B4 zinc oxide, Cu<sub>Zn</sub> defect, charge 0, spin 1/2, about Cs symmetry, nucleus: O with 3 Zn at 1.96 to 1.98 Å and 1 Cu at 1.99 Å, 1.99 Å from the atom with the most spin, mean of 2 alike by PBEsol on HSE06 geometries (remark: not a gapped ground state in this method; its structure isn't quite that of the measured centre) => ¹⁷O isotropic hyperfine coupling constant -6.24 MHz, anisotropic part b of the ¹⁷O hyperfine interaction (A∥ = a<sub>iso</sub> + 2b) -7.93 MHz, spin-up minus spin-down electron count in the atom's Voronoi cell 0.054 electrons
wurtzite gallium nitride in P6<sub>3</sub>mc, interstitial Cl (Cl<sub>i</sub>) diffusion, path: the lowest for long-range travel, charge +1 by r2SCAN (remark: a rival form or path lies close; not checked against measurements) => migration barrier at a hydrostatic volumetric strain of -1.5% 1.048 eV, migration barrier at a hydrostatic volumetric strain of +1.5% 1.005 eV, E<sub>m</sub> at -2% biaxial (001) in-plane strain 1.546 eV, diffusion barrier for the most favourable orientation under uniaxial [100] loading, strain -1% 1.048 eV
amorphous Si<sub>44</sub>O<sub>66</sub> (SiOₓ, x = 1.5), reaction Si-Si + HF → Si-F + H-Si of one molecule with one Si-Si bond, at one 2.42 Å bond selected for low transition-state energy, attacked Si coordinated by 2 O and 2 Si, leaving Si by 2 O and 2 Si, its other bonds at 101°, 105° and 125° to the breaking bond by r²SCAN on r²SCAN+rVV10 geometries (remark: not checked against measurements; the glass is a bond-switching model) => insertion energy of the intact molecule from the gas phase to a site beside the bond in the empty glass -0.29 eV
freestanding (111)-oriented ZrO<sub>2</sub> thin film 5 cation layers thick, cut from the ferroelectric orthorhombic Pca2_1 phase, polarization along c, 2 F⁻ adsorbed on the positive surface and 2 O replaced by F on the negative surface per 46 Å² cell by LDA on r²SCAN+rVV10 geometries (remark: not checked against measurements) => energy of the uncleaved crystal above the bulk monoclinic phase (space group P21/c) 40.1 meV per cation, ΔE<sub>vac</sub> (P+ surface minus P− surface) 0.01 eV
pentatungsten trisilicide in I4/mcm, Si excess of 0.2 at.% by r²SCAN + dilute-defect thermodynamics (remark: this method missed its lab check on diffusion in compounds; a lower path may exist) => E<sub>a</sub> = E<sub>f</sub> + E<sub>m</sub> for diffusion along [001] mediated by Si antisite-vacancy pairs at 300 °C, effective value 4.12 eV, E<sub>a</sub> = E<sub>f</sub> + E<sub>m</sub> for diffusion along [001] mediated by W antisite-vacancy pairs at 300 °C, effective value 6.95 eV, effective diffusion activation energy, interstitial W, c direction, 300 °C, including formation and migration contributions 8.15 eV
C<sub>2</sub>H<sub>2</sub> adsorbed on the Al/Ir termination of IrAl(110) by optB88-vdW//rev-vdW-DF2 (remark: the same calculation in rev-vdW-DF2 missed its lab check on binding energies) => harmonic Gibbs free energy of adsorption at 10 Pa and 200 °C -1.31 eV, harmonic Gibbs free energy of adsorption at 10 Pa and 300 °C -1.05 eV, harmonic Gibbs free energy of adsorption at 10 Pa and 400 °C -0.79 eV
ZrN in Fm-3m, randomly placed N vacancies, 2.9 per 100 lattice sites, or 6% of the N sites, atoms at rest, averaged over directions by r²SCAN + Kubo-Greenwood on PBEsol geometries (remark: not checked against measurements) => ρ<sub>0</sub> 32.0 micro-ohm cm, ratio of residual resistivity ρ<sub>0</sub> to defect content 11 μΩ cm per % of sites
4H-silicon carbide in P6<sub>3</sub>mc, H<sub>i</sub>-V<sub>C</sub> complex, 4H polytype, charge -1, on the C site with 4 Si at 1.89 Å, atom: Si with 1 H at 1.64 Å and 3 C at 1.90 to 1.92 Å, 1.6 Å from the defect by r2SCAN (remark: the vacancy's electrons may be shared out unevenly) => ground-state partial charge on silicon from Bader analysis 2.12 e, defect-induced change in the Bader charge on silicon -0.61 e
2H-WSe2 in P63/mmc, Pd on W's site by r²SCAN+rVV10 with HSE06 band edges (remark: such peaks were too low in GaN) => emission peak energy for radiative hole capture in charge state -1 0.71 eV
clean Ru(0001) surface, C atom (in C4H9S; bonded to 3 H and C) of reacted BuSH (split into C4H9S (on Ru) and H (on Ru)), coverage 0.99 × 10¹⁴ cm⁻² by RPBE ΔSCF on r²SCAN+rVV10 geometries (remark: its lab check passed, but had no case like this; other products may be lower) => carbon 1s electron binding energy below the Fermi level after calibration against a single experimental peak 284.59 eV
ruthenium aluminide in Pm-3m, Mn<sub>Ru</sub> defect by r2SCAN (remark: not checked against measurements) => formation energy relative to the most stable Mn site in the extreme Ru-rich limit, where a native defect has zero formation energy 1.08 eV, formation energy relative to the most stable Mn site in the extreme Al-rich limit, where a native defect has zero formation energy 0.00 eV, ΔE<sub>f</sub> relative to the most stable Mn site (midpoint chemical potentials) 0.13 eV
alpha-SnO in P4/nmm, Au on Sn's site by r²SCAN+rVV10 with HSE06 band edges (remark: this method missed its lab check) => most positive thermodynamically stable charge state 0.00 e
RhCl<sub>2</sub>* dissociation to RhCl* + Cl* on Si/Rh(111) with 15.9 Si atoms/nm², in-plane cell area 1.01 nm² by rev-vdW-DF2 (remark: this method puts whole depositions too far uphill; a bond is so stretched that an adsorbate may be little more than its pieces) => reaction energy E<sub>rxn</sub>, non-interacting separate adsorbates 0.02 eV
Hf<sub>0.5</sub>Zr<sub>0.5</sub>O<sub>2</sub>:Gd (Pca2₁, 6.25% cation-site substitution, 1.56% of O sites vacant for charge balance), biaxially strained (-2%) (111) film, single Hf<sub>15</sub>Zr<sub>15</sub>Gd<sub>2</sub>O<sub>63</sub> SQS, coherent polarization reversal by exchange of the polar and nonpolar spacer layers by LDA (remark: not checked against measurements) => energy barrier to polarisation reversal, ΔE<sub>b</sub> 39.5 meV per formula unit, relative energy of the reversed state (initial state = 0, dopants not redistributed) 21.9 meV per formula unit, switched charge density along c divided by two (P<sub>s</sub>) 54.9 μC/cm2
H⁻ + B(OH)<sub>2</sub>⁺ ion-pair channel of gas-phase BH(OH)<sub>2</sub> under electron impact by ωB97M-V//ωB97X-D3(BJ) (remark: not checked against measurements) => 0 K thermochemical threshold energy 10.43 eV
gas-phase ion-pair formation e⁻ + BuPO3H2 → CH3CH2CH2CH2PO2OH⁺ (rearranged) + H⁻ + e⁻, parent molecule: butylphosphonic acid by PBE0-D3(BJ)//ωB97X-D3(BJ) (remark: not checked against measurements) => 0 K thermochemical threshold energy 11.60 eV
HfO2 in Pca21, Ti on Hf's site next to a vacancy of O, in its lowest form at each charge by r2SCAN (remark: the supercell may bias an open shell's anisotropy; not checked against measurements) => lowest eigenvalue of the elastic dipole tensor in charge state -1, with the Fermi level at the VBM (positive for lattice expansion) -5.6 eV, intermediate principal component of the defect elastic dipole in charge state -1, Fermi energy at the valence-band maximum, positive for a defect that expands the host -4.8 eV, maximum eigenvalue of the elastic dipole tensor P<sub>ij</sub> for q = -1 and E<sub>F</sub> = E<sub>VBM</sub> (positive = expansive) 0.1 eV
molybdenum monocarbide in P-6m2, vacancy-mediated migration of Al, on the C sublattice, in a pair with one C vacancy by r2SCAN => Bader charge on Al at the saddle point 1.73 e, transition-state aluminum magnetic moment 0.0 Bohr magnetons, relaxation volume ΔV<sub>rel</sub> at the transition state 12.8 Å3, shortest Al-Mo interatomic distance at the saddle point 2.33 angstrom, shortest Al-C interatomic distance at the saddle point 2.83 angstrom
zinc and silicon co-doped zinc blende GaN, 4.17 at.% Zn and 4.17 at.% Si on the cation sublattice, no applied stress, one SQS realization with cell contents Ga<sub>44</sub>Zn<sub>2</sub>Si<sub>2</sub>N<sub>48</sub> by HSE06 on r²SCAN+rVV10 geometries (remark: not checked against measurements) => energy difference from the wurtzite phase, E − E<sub>wurtzite</sub> 23.5 meV per formula unit
borophosphosilicate glass (Si<sub>28</sub>B<sub>6</sub>P<sub>4</sub>O<sub>75</sub>, B:P:Si = 3:2:14), reaction Si-O + NH3 → Si-NH2 + H-O of one molecule with one Si-O bond, at one Si–O–P site with a 137° angle, chosen for a low-energy product, scissile bond 1.65 Å, 4 O on the attacked Si, 1 P and 1 Si on the leaving O by rev-vdW-DF2 on r²SCAN+rVV10 geometries (remark: barely checked against measurements; the glass is a bond-switching model; probably about 0.2 eV too low, to judge by coupled cluster on molecules) => transition-state energy relative to the gas-phase molecule and pristine glass 0.75 eV, transition-state energy above the molecule's lowest state beside the bond 0.92 eV
complexation of [Ti(OH)<sub>4</sub>(H<sub>2</sub>O)<sub>2</sub>] by Br⁻ in water that consumes H⁺ and yields [TiBr(OH)<sub>3</sub>(H<sub>2</sub>O)<sub>2</sub>] plus H<sub>2</sub>O by ωB97M-V/C-PCM//B3LYP-D4 with no outer waters and a literature proton hydration energy (remark: not checked against measurements, and ωB97M-V/SMD's mean absolute error on binding constants is 8.1 log units) => log_10 K (25 °C) 2.8
amorphous oxide of In and Zn in the atomic ratio 1:5, Zn atom (with a share of the trapped electrons; neighbours O at 1.98, 1.99 and 2.00 Å; nearest metal In at 2.60 Å; 2.25 Å from the defect) at interstitial H (charge -1; as a hydroxyl; nearest metals Zn at 2.3 Å, Zn at 2.3 Å, Zn at 2.6 Å, Zn at 2.7 Å and Zn at 2.9 Å) by r2SCAN (remark: a learned potential made the glass; it may ionize in a larger cell; metals trap two of the electrons, and in HSE06 such forms are almost never as stable as charge +1) => change in s-orbital occupation in the atomic sphere relative to the same atom in the defect-free structure 0.05
electron-impact ion-pair formation from gas-phase SnF<sub>2</sub>(OH)<sub>2</sub> yielding SnF<sub>2</sub>(OH)⁺ and OH⁻ by r²SCAN-D4//ωB97X-D3(BJ) (remark: not checked against measurements) => 0 K thermochemical threshold energy 11.35 eV
amorphous phase of InGaZnO<sub>4</sub> (3 K/ps quench), O atom (neighbours Ga at 2.00 Å (which has 5 O), Zn at 2.00 Å (4 O), Zn at 2.06 Å (4 O), In at 2.36 Å (6 O)), quenched, defect-free, sample ID 3, 1 eV broadening applied, energy calibrant: measured ZnO peak by r²SCAN with a full core hole (remark: such values missed their lab check; a learned potential made the glass) => O K-edge absorption onset at a cross section of 0.25 Mb 532.04 eV, centroid energy of the O K-edge absorption spectrum between 528 and 548 eV 538.31 eV, oxygen K-edge absorption peak energy (1st of 3 peaks) 533.9 eV, photon energy of O K-edge absorption peak 2 of 3 537.0 eV, energy of the 3rd of 3 peaks in the O K-edge XAS spectrum 539.1 eV